First-principles data

formula; symmetry; method; ⟨dNN⟩ (Cu site, 8-fold coordination) [Å]
TiCuCoAl; F-43m; r2SCAN meta-GGA; 2.546
WCu5; C2/m, no. 12; r2SCAN meta-GGA; 2.519